Computed values

formula; space group; functional; shear modulus [GPa]; Young's modulus [GPa]; observed
ordered Mg0.5Cd0.5Se0.5S0.5; P3m1; r2SCAN+rVV10; 17; 45; -
Na2BiCu4O8; I4/mmm; DFT-r2SCAN; 34; 93; -
chalcopyrite MgSiP2; I-42d; DFT-r2SCAN; 38; 98; -
MgSiO3 ilmenite; -; DFT-r2SCAN; 134; 333; "shear modulus = 132 GPa (ilmenite, 298 K, Voigt-Reuss-Hill average); MgSiO3 (phase not stated): Young's modulus = 90 GPa (ceramic)"